First-principles data

the reaction SiCl2I2* → SiCl2I* + I* on Si-terminated NbSi2(10-12); rev-vdW-DF2 (remark: the saddle is mainly another motion than the bond's breaking); breaking Si-I bond distance at the TS: 2.58 Å; magnitude of the imaginary frequency at the transition state in the rigid-slab approximation: 22 cm-1; net charge on the adsorbate at the saddle point (Bader partitioning): -0.11 e; zero-point vibrational energy correction to the forward reaction barrier: -0.01 eV
the reaction SiI3CH2CHCH2* → SiI2CH2CHCH2* + I* on Co/Si-terminated CoSi(100); rev-vdW-DF2; breaking Si-I bond distance at the TS: 2.55 Å; magnitude of the imaginary frequency at the transition state in the rigid-slab approximation: 40 cm-1; net charge on the adsorbate at the saddle point (Bader partitioning): -0.24 e; zero-point vibrational energy correction to the forward reaction barrier: -0.01 eV
*SiI2CH2CHCH2 → *SiICH2CHCH2 + *I on NiSi2(111) (Si-terminated); rev-vdW-DF2; breaking Si-I bond distance at the TS: 2.79 Å; magnitude of the imaginary frequency at the transition state in the rigid-slab approximation: 35 cm-1; net charge on the adsorbate at the saddle point (Bader partitioning): -1.24 e; zero-point vibrational energy correction to the forward reaction barrier: -0.02 eV
iodine loss from adsorbed SiCl2I2 (SiCl2I2* → SiCl2I* + I*) on the Si/Ti-terminated C54-TiSi2(131) slab with bulk axes a < b < c; rev-vdW-DF2 (remark: it probably has a faster way to split); breaking Si-I bond distance at the TS: 3.26 Å; magnitude of the imaginary frequency at the transition state in the rigid-slab approximation: 31 cm-1; net charge on the adsorbate at the saddle point (Bader partitioning): -1.04 e; zero-point vibrational energy correction to the forward reaction barrier: 0.00 eV
SiFI2(ads) → SiFI(ads) + I(ads) on Si-terminated tetragonal MoSi2(112); rev-vdW-DF2; breaking Si-I bond distance at the TS: 3.08 Å; magnitude of the imaginary frequency at the transition state in the rigid-slab approximation: 12 cm-1; net charge on the adsorbate at the saddle point (Bader partitioning): -0.44 e; zero-point vibrational energy correction to the forward reaction barrier: -0.01 eV